DFT results

ErTl (space group Pm-3m, no. 221), (110) surface plane, 10.6 Å thin film by GGA-PBEsol -> work function φ 3.5 eV
IrAuSn4 (space group P4/mmm, no. 123), (101) surface plane, 7.5 Å thin film by GGA-PBEsol -> work function φ 4.2 eV
Ca6ZnGa (space group I4/mmm), (100) surface, 7.8 Å film by HSE06 -> work function φ 3.0 eV
Nb2PdSi2 (space group P4/mbm, no. 127), (100) surface plane, 9.6 Å thin film by r²SCAN -> work function φ 3.8 eV
CoNiSi2 (space group P2_1, no. 4), (001) surface plane, 4.4 Å thin film by GGA-PBEsol -> work function φ 4.8 eV
Ta4NbMo5 (space group P4/mmm, no. 123), (110) surface plane, 4.5 Å thin film by r²SCAN+D3(BJ)-ATM+SOC -> work function φ 4.6 eV
Pt2Se3Te (space group Pm, no. 6), ultrathin sheet, layer count 2 by rVV10 (remark: doubtful) -> work function φ 4.5 eV
LaBi2Sb2 (space group Cmcm, no. 63), (001) surface plane, 4.7 Å thin film by HLE17 -> work function φ 4.2 eV